Calculated properties

baddeleyite-type HfO$_2$, $\mathrm{Zr_{Hf}}$–$\mathrm{v_{O}}$, on the O site with 4 Hf neighbours at a mean 2.20 Å, net spin 1 μB at charge -1 and 0 μB at charge -2
functional: HSE06
remark: the spin is unsure; such barriers missed their lab check, and real ones can be far lower
classical capture barrier from the configuration-coordinate curves (electron capture at charge -1): 0.11 eV
Marcus capture barrier (electron capture at charge -1): 0.11 eV